First-principles data

We ran HSE on Rb2TeS4 (space group C2/m) and found that its net spin moment is 0.00 Bohr magnetons per atom.
When triclinic CaGe2O5 is calculated with r²SCAN, the net spin moment is 0.00 Bohr magnetons per atom.
When Ca4Ga3Si (space group Pmm2) is calculated with r²SCAN, the net spin moment is 0.00 Bohr magnetons per atom.
When TmTaB4 (space group P6/mmm) is calculated with r²SCAN (remark: 4f moments left out), the net spin moment is 0.00 Bohr magnetons per atom.
We ran r²SCAN on Li2SrZn2Ge2 (space group R-3m) and found that its net spin moment is 0.00 Bohr magnetons per atom.
We ran HSEsol on CsErZnTe3 (space group Cmcm) (remark: 4f moments left out) and found that its net spin moment is 0.00 Bohr magnetons per atom.
When NaRuO2 (space group C2/m) is calculated with r²SCAN (remark: the magnetic order is undecided), the net spin moment is 0.25 Bohr magnetons per atom.
We ran PBE0 on ordered Ba0.5Sr0.5Hf0.5Zr0.5O3 (space group F-43m) and found that its net spin moment is 0.00 Bohr magnetons per atom.
When Ce2ThS3 (space group P-3m1) is calculated with r²SCAN, the net spin moment is 0.00 Bohr magnetons per atom.
When CoSn (space group P6/mmm) is calculated with r²SCAN, the net spin moment is 0.00 Bohr magnetons per atom.
We ran r²SCAN on Al3CrO6 (space group R3) and found that its net spin moment is 0.00 Bohr magnetons per atom.
When Ti6GaSb (space group Amm2) is calculated with r²SCAN, the net spin moment is 0.00 Bohr magnetons per atom.
We ran r²SCAN+rVV10 on CsLa2AgS4 (space group Cmcm) and found that its net spin moment is 0.00 Bohr magnetons per atom.
When AgZn2InS4 (space group I-42m) is calculated with r²SCAN, the net spin moment is 0.00 Bohr magnetons per atom.
When Bi3AsTe6 (space group R3m) is calculated with r²SCAN+D4, the net spin moment is 0.00 Bohr magnetons per atom.
We ran r²SCAN+rVV10 on Sr14Sn3As12 (space group R3) and found that its net spin moment is 0.00 Bohr magnetons per atom.
We ran r²SCAN on VFeCo4Ga2 (space group R-3m) (remark: the magnetic order is undecided) and found that its net spin moment is 0.00 Bohr magnetons per atom.
We ran vdW-DF-cx on LaHg2 (space group P6/mmm) and found that its net spin moment is 0.00 Bohr magnetons per atom.
When A15 Ta3Au (space group Pm-3n) is calculated with r²SCAN (remark: the magnetic order is undecided), the net spin moment is 0.11 Bohr magnetons per atom.
We ran r²SCAN on LiPd8Sb2 (space group Immm) and found that its net spin moment is 0.00 Bohr magnetons per atom.
When Ac2Ag5Zn5 (space group Pmmm) is calculated with r²SCAN, the net spin moment is 0.00 Bohr magnetons per atom.
We ran r²SCAN on Ca4Ni2RuC5 (space group C2) and found that its net spin moment is 0.00 Bohr magnetons per atom.
We ran r²SCAN on Sm2Mo2C3 (space group C2/m) (remark: 4f moments left out) and found that its net spin moment is 0.00 Bohr magnetons per atom.
When Rb3CuO2 (space group P21/c) is calculated with r²SCAN+U, the net spin moment is 0.00 Bohr magnetons per atom.
We ran r²SCAN on Hf2ZrPb (space group Cmcm) and found that its net spin moment is 0.00 Bohr magnetons per atom.
When ScHfN (space group P3m1) is calculated with r²SCAN (remark: the magnetic order is undecided), the net spin moment is 0.11 Bohr magnetons per atom.
We ran HSE on SrZn7O8 (space group P3m1) and found that its net spin moment is 0.00 Bohr magnetons per atom.
When ZrSnO4 (space group Cmmm) is calculated with PBE0, the net spin moment is 0.00 Bohr magnetons per atom.
We ran r²SCAN on AlTi2V2N3 (space group P63/mmc) and found that its net spin moment is 0.00 Bohr magnetons per atom.
When PtBe (space group Pm-3m) is calculated with r²SCAN, the net spin moment is 0.00 Bohr magnetons per atom.
We ran r²SCAN+rVV10 on ZrOTe (space group P4/nmm) and found that its net spin moment is 0.00 Bohr magnetons per atom.
When NaSn3Se4 (space group Cmmm) is calculated with r²SCAN+rVV10, the net spin moment is 0.00 Bohr magnetons per atom.